Calculations on 20 nm Si layer doped with 1×10²¹ cm⁻³ P on a substrate doped with 1×10¹⁷ cm⁻³ B after annealing at 1250 °C for 0.001 s with 2.1 times the interstitial concentration with r²SCAN solubility by mass action in a pair-diffusion simulation yield an electrically active surface concentration of 33.8 10¹⁹ cm⁻³.

With our DFT code (PBEsol), we obtain for GaN: GaN with 1 C, 1 Ga and 1 O added, and 2 N removed, in charge state +1, structure a891b7 an energy difference ΔE with respect to the starting configuration of -0.91 eV.

With G₀W₀@r²SCAN, we obtain for ordered Sr0.2Ca0.8O [I4/m] a minimum direct G0W0 band gap (r2SCAN starting point) of 6.36 eV and an offset of the smallest direct gap above the band gap in G0W0 starting from r2SCAN of 0.08 eV.

With our DFT code (PBEsol), we obtain for C: diamond with 1 B and 1 S added, and 4 C removed, structure e72535 an energy difference ΔE with respect to the starting configuration of -0.96 eV.

Calculations on calcite-type barium carbonate with r2SCAN yield an E_form of -2.4 eV/atom. Experimentally, BaCO3 (witherite, Pnma) has a formation enthalpy of -1216.3 kJ/mol (298 K).

With r2SCAN, we obtain for K3La2InO6 [C2/m] a crystallographic density Dx of 4.87 g/cm^3, an energy relative to competing phases of 54 meV per atom and an atomization energy per atom of 4.94 eV/atom.

Calculations on HO–Si(O)–S–Si(O)(O)–NH2 dimers at +2% strain with VASP (PBE, half hole) yield a ΔBE(O 1s) of -0.35 eV and a right-atom Si 2p core level shift of 2.63 eV.

Calculations on a surface of H–Si–NH–Si(O)(O)–SH dimers with PBE yield an energy cost of strain and steric crowding of 0.54 eV per dimer and an IP of 4.37 eV.

Calculations on Cu2ScGeSi [P4/mmm] with r2SCAN yield an E_form of -0.5 eV/atom.

With PBEsol, we obtain for AlGaAs2 on +0%-strained GaAs (anion first) an absolute strain in the barrier layer of 0.132 %.

Calculations on rock salt cerium monosulfide with r2SCAN yield a crystallographic density Dx of 5.84 g/cm^3, an energy relative to competing phases of -206 meV per atom, an atomization energy per atom of 5.81 eV/atom and a DOS(EF) of 0.85 per eV per atom. Experiment gives CeS (Fm-3m) a density of 5.98 g/cm³ (cubic) and a cohesive energy of 288.83 kcal/mol.

With HSE06, we obtain for AgYTe2 [Pnma] a calculated smallest direct band-gap energy Eg,dir of 1.88 eV.

With VASP (PBEsol with hybrid band edges), we obtain for AlSb grown at 700 °C (anion share 0.9) with Zn at a doping level of 10^18.7 cm⁻³ a log10 of the free hole concentration p in cm⁻³ of 18.70, an acceptor level EA of 0.0335 eV and a chemical potential excess over saturation of -0.432 eV.

With rev-vdW-DF2, we obtain for PtPb7I16 [P-1] (spin-unpolarized) a calculated smallest direct band-gap energy Eg,dir of 0.98 eV.

Calculations on Pd2Ti(001) [I4/mmm] with RPBE yield a ΔE_H (RPBE) of -0.16 eV, an E_ads of CO (RPBE) of -0.86 eV and a RPBE adsorption energy of H relative to that of CO of 0.70 eV.

With r2SCAN, we obtain for Al4Ir2Sr [I4/mcm] an E_form of -0.8 eV/atom.

Calculations on TcHoSi(101) [Pnma] with PET-MAD, on structures that it relaxed and DFT didn't (remark: on (101), with the saddle 0.61 eV below the gas) yield a N2 dissociation barrier starting from the gas-phase molecule, with energies and relaxed structures from a machine-learned interatomic potential of 0.00 eV.

With VASP (PBE-D3), we obtain for the C2H4 adsorbate at the calcium center in the (001) surface of MgO strained by +1% an E_binding of 0.292 eV.

Calculations on silicon doped with 1.5×10¹³ cm⁻³ of gallium at a strain of +0.3% with VASP (r²SCAN) (remark: the next with an even envelope) yield a spacing to the next energy level of 22.0 meV.

Calculations on Ru2LuGe2 [I4/mmm] with r²SCAN+rVV10 yield a crystallographic density Dx of 10.16 g/cm^3, an energy relative to competing phases of -21 meV per atom, an atomization energy per atom of 5.86 eV/atom and a DOS(EF) of 0.44 per eV per atom.

Calculations on hBN with C on B(0,0) B(1,0) B(1,1) B(2,1) N(-1,0) N(0,-1) N(0,0) N(1,1) at (+1, 0)% strain with our DFT code (PBE) yield a zero-phonon line of 1.442 eV, a HR factor S of 1.56, a dipole moment difference between excited and ground states of 13.9 D and a triplet energy ET of 1.05 eV.

Calculations on VTi2B2C2(10-17) [R3m] with PET-MAD, on a structure that it relaxed and DFT didn't yield a chlorine adatom adsorption energy Ead predicted by an ML potential on its own relaxed structure of -2.07 eV, a ΔE_ads of OH (ML potential for both geometry optimisation and energy) of -1.84 eV and a chlorine adsorption energy minus OH adsorption energy, relaxed and evaluated with a machine-learning interatomic potential of -0.23 eV.

Calculations on ordered Mg0.75Zn0.25O [I4/mmm] with HSE06 yield a calculated Eg of 4.4 eV.

With r²SCAN+U ΔSCF, scaled to measurement, we obtain for cubic rubidium magnesium fluoride an E_abs(Eu²⁺, lowest 4f→5d) of 3.84 eV.